Computed values

At the r²SCAN level, A15 niobium-germanium [Pm-3n] shows a mean Bader basin volume V$_{Bader}$ of Nb of 16.3 Å^3 and a mean Bader basin volume V$_{Bader}$ of Ge of 19.1 Å^3. According to r2SCAN+U, trigonal KMgPuCl$_6$ [P-31c] has a mean Bader basin volume V$_{Bader}$ of K of 22.5 Å^3, a mean Bader basin volume V$_{Bader}$ of Mg of 5.6 Å^3, a mean Bader basin volume V$_{Bader}$ of Pu of 20.7 Å^3 and a mean Bader basin volume V$_{Bader}$ of Cl of 35.6 Å^3. According to r2SCAN+rVV10, monoclinic Tb$_{16}$B$_4$Br$_{23}$ [C2/m] has a mean Bader basin volume V$_{Bader}$ of Tb of 17.7 Å^3, a mean Bader basin volume V$_{Bader}$ of B of 23.2 Å^3 and a mean Bader basin volume V$_{Bader}$ of Br of 35.9 Å^3. According to r²SCAN, Li3Mg2IrO6 [C2/m] has a mean Bader basin volume V$_{Bader}$ of Li of 3.0 Å^3, a mean Bader basin volume V$_{Bader}$ of Mg of 4.4 Å^3, a mean Bader basin volume V$_{Bader}$ of Ir of 11.2 Å^3 and a mean Bader basin volume V$_{Bader}$ of O of 13.5 Å^3. At the r²SCAN level, rhombohedral Ni$_4$Zn$_3$In [R-3m] shows a mean Bader basin volume V$_{Bader}$ of Ni of 12.5 Å^3, a mean Bader basin volume V$_{Bader}$ of Zn of 11.6 Å^3 and a mean Bader basin volume V$_{Bader}$ of In of 15.1 Å^3. At the r2SCAN+rVV10 level, orthorhombic C$_2$H$_7$NaO$_4$S$_2$ [Pna2$_1$] shows a mean Bader basin volume V$_{Bader}$ of Na of 8.1 Å^3, a mean Bader basin volume V$_{Bader}$ of H of 5.6 Å^3, a mean Bader basin volume V$_{Bader}$ of C of 8.9 Å^3, a mean Bader basin volume V$_{Bader}$ of O of 17.9 Å^3 and a mean Bader basin volume V$_{Bader}$ of S of 17.5 Å^3. At the r2SCAN+rVV10 level, C15H13ClNO2PSe [P-1] shows a mean Bader basin volume V$_{Bader}$ of C of 10.6 Å^3, a mean Bader basin volume V$_{Bader}$ of H of 6.5 Å^3, a mean Bader basin volume V$_{Bader}$ of P of 7.8 Å^3, a mean Bader basin volume V$_{Bader}$ of O of 16.4 Å^3, a mean Bader basin volume V$_{Bader}$ of N of 11.6 Å^3 and a mean Bader basin volume V$_{Bader}$ of Se of 39.2 Å^3. At the r2SCAN+rVV10 level, monoclinic C$_7$H$_8$O$_2$S$_2$ [P2$_1$/c] shows a mean Bader basin volume V$_{Bader}$ of C of 9.5 Å^3, a mean Bader basin volume V$_{Bader}$ of H of 6.1 Å^3, a mean Bader basin volume V$_{Bader}$ of O of 16.8 Å^3 and a mean Bader basin volume V$_{Bader}$ of S of 18.1 Å^3. According to r2SCAN+rVV10, monoclinic Nb$_2$WSe$_2$S$_4$ [Cm] has a mean Bader basin volume V$_{Bader}$ of Nb of 12.7 Å^3, a mean Bader basin volume V$_{Bader}$ of W of 14.0 Å^3, a mean Bader basin volume V$_{Bader}$ of Se of 24.8 Å^3 and a mean Bader basin volume V$_{Bader}$ of S of 22.6 Å^3. According to r²SCAN, rhombohedral TlBa$_3$IrO$_6$ [R-3c] has a mean Bader basin volume V$_{Bader}$ of Tl of 19.9 Å^3, a mean Bader basin volume V$_{Bader}$ of Ba of 23.0 Å^3, a mean Bader basin volume V$_{Bader}$ of Ir of 12.6 Å^3 and a mean Bader basin volume V$_{Bader}$ of O of 13.2 Å^3. At the r²SCAN level, tetragonal MnPd$_2$Ag [P4/mmm] shows a mean Bader basin volume V$_{Bader}$ of Mn of 11.5 Å^3, a mean Bader basin volume V$_{Bader}$ of Pd of 17.2 Å^3 and a mean Bader basin volume V$_{Bader}$ of Ag of 15.9 Å^3. At the r²SCAN level, CuNiSbS3 [P212121] shows a mean Bader basin volume V$_{Bader}$ of Cu of 13.0 Å^3, a mean Bader basin volume V$_{Bader}$ of Ni of 12.4 Å^3, a mean Bader basin volume V$_{Bader}$ of Sb of 22.6 Å^3 and a mean Bader basin volume V$_{Bader}$ of S of 21.5 Å^3. At the r²SCAN level, orthorhombic Ta$_2$V$_3$B$_6$ [Cmmm] shows a mean Bader basin volume V$_{Bader}$ of Ta of 12.6 Å^3, a mean Bader basin volume V$_{Bader}$ of V of 8.9 Å^3 and a mean Bader basin volume V$_{Bader}$ of B of 8.8 Å^3. According to r2SCAN+U, monoclinic LiUSiO$_5$ [C2/c] has a mean Bader basin volume V$_{Bader}$ of Li of 3.6 Å^3, a mean Bader basin volume V$_{Bader}$ of U of 15.5 Å^3, a mean Bader basin volume V$_{Bader}$ of Si of 2.9 Å^3 and a mean Bader basin volume V$_{Bader}$ of O of 18.0 Å^3. According to r²SCAN, La2PdIn8 [P4/mmm] has a mean Bader basin volume V$_{Bader}$ of La of 23.4 Å^3, a mean Bader basin volume V$_{Bader}$ of Pd of 21.9 Å^3 and a mean Bader basin volume V$_{Bader}$ of In of 26.5 Å^3. At the r²SCAN level, orthorhombic ZnGeAsP [I2$_1$2$_1$2$_1$] shows a mean Bader basin volume V$_{Bader}$ of Zn of 15.1 Å^3, a mean Bader basin volume V$_{Bader}$ of Ge of 17.9 Å^3, a mean Bader basin volume V$_{Bader}$ of As of 26.6 Å^3 and a mean Bader basin volume V$_{Bader}$ of P of 25.0 Å^3. At the r²SCAN level, rhombohedral Mg$_3$Rh$_4$Sb [R-3m] shows a mean Bader basin volume V$_{Bader}$ of Mg of 5.2 Å^3, a mean Bader basin volume V$_{Bader}$ of Rh of 22.1 Å^3 and a mean Bader basin volume V$_{Bader}$ of Sb of 17.1 Å^3. At the r2SCAN+rVV10 level, AgBiGeTe3 [P21/m] shows a mean Bader basin volume V$_{Bader}$ of Ag of 20.3 Å^3, a mean Bader basin volume V$_{Bader}$ of Bi of 27.4 Å^3, a mean Bader basin volume V$_{Bader}$ of Ge of 20.5 Å^3 and a mean Bader basin volume V$_{Bader}$ of Te of 34.8 Å^3. According to r2SCAN+U, cubic CuRuO$_3$ [Im-3] has a mean Bader basin volume V$_{Bader}$ of Cu of 9.8 Å^3, a mean Bader basin volume V$_{Bader}$ of Ru of 10.2 Å^3 and a mean Bader basin volume V$_{Bader}$ of O of 10.1 Å^3. At the r²SCAN level, tetragonal BaAgGa$_2$Al [I-4m2] shows a mean Bader basin volume V$_{Bader}$ of Ba of 26.2 Å^3, a mean Bader basin volume V$_{Bader}$ of Ag of 23.4 Å^3, a mean Bader basin volume V$_{Bader}$ of Ga of 24.3 Å^3 and a mean Bader basin volume V$_{Bader}$ of Al of 16.1 Å^3. According to r2SCAN+rVV10, monoclinic Cs$_3$LaPu$_2$S$_6$ [C2/m] has a mean Bader basin volume V$_{Bader}$ of Cs of 36.8 Å^3, a mean Bader basin volume V$_{Bader}$ of La of 21.5 Å^3, a mean Bader basin volume V$_{Bader}$ of Pu of 21.1 Å^3 and a mean Bader basin volume V$_{Bader}$ of S of 32.8 Å^3. At the r2SCAN+rVV10 level, monoclinic Rb$_2$CdThS$_4$ [P2/m] shows a mean Bader basin volume V$_{Bader}$ of Rb of 27.4 Å^3, a mean Bader basin volume V$_{Bader}$ of Cd of 18.1 Å^3, a mean Bader basin volume V$_{Bader}$ of Th of 20.8 Å^3 and a mean Bader basin volume V$_{Bader}$ of S of 31.9 Å^3. According to r2SCAN+rVV10, orthorhombic FeVTe$_2$ [Pmna] has a mean Bader basin volume V$_{Bader}$ of Fe of 12.8 Å^3, a mean Bader basin volume V$_{Bader}$ of V of 12.1 Å^3 and a mean Bader basin volume V$_{Bader}$ of Te of 35.0 Å^3. At the r2SCAN+rVV10 level, rhombohedral Cs$_2$KAg$_3$As$_2$ [R-3m] shows a mean Bader basin volume V$_{Bader}$ of Cs of 36.3 Å^3, a mean Bader basin volume V$_{Bader}$ of K of 25.9 Å^3, a mean Bader basin volume V$_{Bader}$ of Ag of 26.5 Å^3 and a mean Bader basin volume V$_{Bader}$ of As of 36.0 Å^3.